First-principles data

At the rev-vdW-DF2 level, CH<sub>2</sub>C(O)CHC(C)O(ads) on Ru(10-11) (remark: this method missed its lab check) shows a formation energy (against CH4(g), H2O(g) and H2(g)) of 4.30 eV.
At the DFT (r2SCAN) level, an O atom (bonded to 3 Ga; 3.57 Å from the defect) at interstitial H (charge +1; as a hydroxyl; nearest metals Ga at 2.3 Å, Zn at 2.3 Å, Ga at 2.4 Å, Ga at 2.6 Å and Zn at 2.8 Å) in non-crystalline Ga-Zn oxide of metal composition Ga:Zn = 1:1 (remark: not checked against measurements; a learned potential made the glass; without the cell's charged background, about 0.2 eV higher per unit of positive charge; with the core hole its sign may differ) shows an initial-state O 1s binding-energy shift (relative to its element's mean in the defect-free film) of 0.05 eV and an initial-state O 1s binding-energy shift (relative to the same atom without the defect) of 0.11 eV.
According to r2SCAN-D4//PBE0-D3(BJ), the gas-phase reaction CH3Cl → CH2Cl + H has a bond dissociation enthalpy at 298 K of 392.8 kJ/mol.
At the transition-state theory on optB88-vdW//r2SCAN+rVV10 level, the reaction Hf(NEtMe)4 → C12H31HfN4* + H* (by C-H scission, on the surface's metal atoms; Hf(NEtMe)4 = tetrakis(ethylmethylamido)hafnium) on W(110) with a (2×1) overlayer of 0.5 ML O in threefold hollow sites (cell footprint 1.13 nm², gas pressure set to 10 Pa) (remark: r2SCAN+rVV10 missed its lab check on sticking probabilities; crowded by its periodic images; with estimated vibrations) shows a Arrhenius activation energy of the reaction from the adsorbed state (250 °C) of 0.34 eV, a log10 of the rate constant of the reaction from the adsorbed state in s⁻¹ (250 °C) of 9.5, a log10 of the reverse rate constant in s⁻¹ (250 °C) of 4.5 and a log10 of the reaction probability per collision (250 °C) of 0.0.